* BeZn2CdSe4 (P-42m): GGA-PBEsol lowest optical phonon at the zone centre (negative if imaginary) 55.29 cm⁻¹, mean electronic relative permittivity 7.154, long-wavelength refractive index (mean over directions) 2.675
* silver vanadium trioxide (AgVO3) (R-3c, rhombohedral): GGA-PBEsol lowest optical phonon at the zone centre (negative if imaginary) -446.1 cm⁻¹
* trimagnesium dinitride (Mg3N2) (P63/mmc, hexagonal), -1.5% equibiaxial strain in (0001): HSE lowest optical phonon at the zone centre (negative if imaginary) 141.4 cm⁻¹
* ZrPtGe (F-43m, cubic): HSE lowest optical phonon at the zone centre (negative if imaginary) 181.7 cm⁻¹
* VTiCN (R3m): r²SCAN lowest optical phonon at the zone centre (negative if imaginary) 186.4 cm⁻¹
* indium gallium zinc oxide (InGaZnO4) (R3m, rhombohedral), uniaxial strain ε = -1% along [0001]: GGA-PBEsol lowest optical phonon at the zone centre (negative if imaginary) 87.04 cm⁻¹, mean lattice thermal conductivity at 300 K 20.23 W/(m K), lattice thermal conductivity across the c axis at 300 K 22.20 W/(m K), mean lattice thermal conductivity at 300 K with a single isotope of each element 20.62 W/(m K)
* ordered MgTe0.25Se0.75 (Pm-3m, cubic), -2% equibiaxial strain in (111): GGA-PBEsol lowest optical phonon at the zone centre (negative if imaginary) 49.65 cm⁻¹
* CsPdBr3 (C2/m), +1.5% biaxial strain in the (100) plane: r2SCAN+D3(BJ)-ATM lowest optical phonon at the zone centre (negative if imaginary) 23.28 cm⁻¹, mean electronic relative permittivity 3.633, long-wavelength refractive index (mean over directions) 1.906
* Ba2PdSe (R-3m, rhombohedral): r²SCAN lowest optical phonon at the zone centre (negative if imaginary) 65.09 cm⁻¹, mean lattice thermal conductivity at 300 K 3.052 W/(m K), lattice thermal conductivity across the c axis at 300 K 2.921 W/(m K), lattice thermal conductivity along the c axis at 300 K 3.316 W/(m K), mean lattice thermal conductivity at 300 K with a single isotope of each element 3.117 W/(m K)
* Cu4Sb (I4/m): GGA-PBEsol lowest optical phonon at the zone centre (negative if imaginary) 106.9 cm⁻¹
* Fr2PbCl4 (I4/mmm, tetragonal): HSE lowest optical phonon at the zone centre (negative if imaginary) 11.57 cm⁻¹
* Pb4Bi2O (I4/mmm, tetragonal): BLYP lowest optical phonon at the zone centre (negative if imaginary) -120.4 cm⁻¹
* TiWVC3 (P3m1, trigonal), +1% biaxial strain parallel to (10-10), zero out-of-plane strain: GGA-PBEsol lowest optical phonon at the zone centre (negative if imaginary) 108.2 cm⁻¹
* HfSiO4 (I41/amd), +1.5% uniaxial strain along [001]: PBEsol+SOC lowest optical phonon at the zone centre (negative if imaginary) 139.6 cm⁻¹
* La2AsTe (R-3m), +1% biaxial strain in the (11-20) plane: HSE lowest optical phonon at the zone centre (negative if imaginary) 94.51 cm⁻¹
* OsIn3 (P42/mnm, tetragonal): GGA-PBEsol lowest optical phonon at the zone centre (negative if imaginary) 48.58 cm⁻¹